Computed values

Gold at the cadmium position (site 1 of 3) in Cd3HgSe4 [Pm] (1 in 12) was studied in TASK (remark: doubtful), where its net spin moment of the cell equals 0.246 μB and its largest spin moment on one atom equals 0.064 μB.